Simulation summary

(100) AlCu$_{2}$Zr$_{5}$ surface (space group I4/mmm, #139), film thickness 4.3 Å; DFT (r2SCAN); work function 3.5 eV